Computed values

| crystal | space group | system | functional | distance between Ge and its nearest neighbor P in the +1 charge state [Å] | Ge dopant offset from the lattice site at q = +1 [Å] | distance between Ge and its nearest neighbor P in the 0 charge state [Å] | Ge dopant offset from the lattice site at q = 0 [Å] | distance between Ge and its nearest neighbor P in the -1 charge state [Å] | Ge dopant offset from the lattice site at q = -1 [Å] |
|---|---|---|---|---|---|---|---|---|---|
| zinc-blende GaP | F-43m | Ge on Ga's site | DD-RSH-CAM | 2.34 | 0.01 | 2.38 | 0.11 | 2.41 | 0.55 |